First-principles data

1. clean Pt(111) surface, H2 adsorbed on a full inhibitor layer of trimethoxy(propyl)silane (bound by Si(nPr)(OMe)3 → SiC6H15O3* + ½ H2; 1.8 per nm²), 1.67 nm² surface unit cell: r²SCAN+rVV10 shortest H–H distance between the molecule and the surface 2.17 Å, q_Bader of the adsorbed molecule -0.01 e
2. wurtzite CoO(0001) with 5.7 bridging OH per nm² (a model of cobalt's native oxide), H2 adsorbed on a full inhibitor layer of 3-hexyne (bound by hexyne + H* → C6H11*; 2.8 per nm²), 1.40 nm² cell: r²SCAN+rVV10 shortest H–H distance between the molecule and the surface 2.51 Å, q_Bader of the adsorbed molecule 0.00 e
3. amorphous WO3 with 4.1 OH per nm² (a model of tungsten's native oxide), carrying the product of O-H* + RuCpEt(CO)2 → O-Ru(C5H5)(CO)2* + C2H6, H2 adsorbed, 1.46 nm² surface unit cell: r²SCAN+rVV10 (remark: one patch of a glass that a learned potential made; the precursor's own reaction is doubtful) shortest H–H distance between the molecule and the surface 2.04 Å, q_Bader of the adsorbed molecule 0.01 e
4. AlN(0001), with NH2 on three in four of the top Al atoms and NH3 on the rest, carrying the product of N-H* + MoCp2H2 → N-MoH2(C5H5)* + CpH, H2 adsorbed, 1.00 nm² cell: r²SCAN+rVV10 (remark: the polar slab has an unscreened field; the precursor's own reaction is doubtful) shortest H–H distance between the molecule and the surface 2.42 Å, q_Bader of the adsorbed molecule -0.01 e
5. a-Ta2O5 at 4.7 OH nm⁻² with surface-bound O-MoH(C5H5)2* from the Cp2MoH2 + O-H* step with H2 elimination, H2 adsorbed, 1.27 nm² surface unit cell: r²SCAN+rVV10 (remark: one patch of a glass that a learned potential made; the precursor's own reaction is doubtful; the slab has a lower form) shortest H–H distance between the molecule and the surface 2.24 Å, q_Bader of the adsorbed molecule 0.00 e
6. NH-covered TiN(111) with one group on every site that the next nitrogen layer would occupy, tetrakis(tert-butoxo)hafnium adsorbed, 1.47 nm² surface unit cell: r²SCAN+rVV10 shortest H–H distance between the molecule and the surface 2.01 Å, q_Bader of the adsorbed molecule -0.01 e
7. β-Si3N4(0001) with 6.0 OH and 6.0 NH per nm², carrying the product of O-H* + Mo(C6H6)2 → O-Mo(C6H6)(C6H6·H)*, H2 adsorbed, 1.50 nm² surface unit cell: r²SCAN+rVV10 (remark: the slab has a lower form) shortest H–H distance between the molecule and the surface 2.45 Å, q_Bader of the adsorbed molecule 0.00 e
8. clean Mo(110) surface, H2 adsorbed on a full inhibitor layer of trimethoxy(propyl)silane (bound by Si(nPr)(OMe)3 → SiC5H13O2* + CH2O* + ½ H2; 2.0 per nm²), 1.54 nm² surface unit cell: r²SCAN+rVV10 shortest H–H distance between the molecule and the surface 2.66 Å, q_Bader of the adsorbed molecule 0.00 e